First-principles data

Within optB88-vdW//rev-vdW-DF2, the reaction Ti(N(CH3)2)* → Ti* + N(CH3)2* on Si-terminated C49-TiSi2(021) (axes a < c < b) (remark: this method puts whole depositions too far uphill) is found to have a reaction energy relative to isolated adsorbed species, without coadsorbate interactions of 0.30 eV.